First-principles data

1. AlN(0001) slab with three F adatoms per four first-layer Al atoms, Al atom (bonded to 3 C, and to F of the surface) of intact adsorbed AlMe3, adsorbed at an areal density of 1.00/nm²: r2SCAN ΔSCF on r2SCAN+rVV10 geometries (remark: not checked against measurements; the slab has an unscreened polarization field; a bond of the surface opens) core-level Al 2p3/2 binding-energy shift (relative to Al bonded to 3 C in gaseous AlMe3) 1.46 eV, initial-state part of the Al 2p3/2 shift (relative to Al bonded to 3 C in gaseous AlMe3) 2.70 eV, final-state (screening) part of the Al 2p3/2 shift (relative to Al bonded to 3 C in gaseous AlMe3) -1.24 eV
2. clean α-Al$_2$O$_3$(0001) surface, surface Al atom (bonded to 3 O, and to Cl of the adsorbate; 0.3 Å above the adsorbate-free surface's top heavy atom; one of 3 alike) beside intact adsorbed InCl3, adsorbed at an areal density of 0.73/nm²: PBEsol ΔSCF on r2SCAN+rVV10 geometries (remark: its lab check passed, but had no case like this) core-level Al 2p3/2 binding-energy shift (relative to the substrate's own line) 0.45 eV